AuAlS2 [Ibam]
functional: vdW-DF2
mean atomic volume: 24 Å3/atom

HfTiNbPd (110) surface [P4mm], slab thickness = 11.5 Å
functional: r2SCAN+D3(BJ)-ATM
DOS within ~0.2 eV of EF: 1.108 states/eV per atom